1. CaPd2H (Fd-3m, cubic): r2SCAN magnetic moment per atom 0.0 μ_B/atom
2. K3LiI4 (R3m, rhombohedral): r2SCAN+rVV10 min ω_opt(Γ) 26 cm⁻¹, maximum phonon frequency ω_max at Γ (with NAC) 302 cm⁻¹, average frequency ω_avg of the polar lattice vibrations 86 cm⁻¹
3. KGeCl2F (P2_1/m, monoclinic): r2SCAN+rVV10 maximum zone-center phonon frequency without the nonanalytic correction 535 cm⁻¹, wavenumber of the most intense Raman band in the 120–400 cm⁻¹ region 282 cm⁻¹, differential Raman cross-section per unit volume of the most intense peak between 120 and 400 cm⁻¹ 122.8 10⁻⁹ per cm and steradian, differential Raman cross-section per unit volume summed over all non-LO lines between 120 and 400 cm⁻¹ 262.3 10⁻⁹ per cm and steradian, integrated intensity of the strongest Raman peak between 120 and 400 cm⁻¹ relative to the whole spectrum 21 %
4. LaIn3 (Pm-3m, cubic): PBEsol ρ(300 K) for 8 nm × 8 nm wire 31.8 μΩ cm